| formula | space group | method | Pd–F nearest-neighbor distance [angstrom] | nearest-neighbour spacing d(Cl–Cl) [angstrom] |
|---|---|---|---|---|
| PdClF3 | P1, #1 | r2SCAN+rVV10 | 1.93 | 1.99 |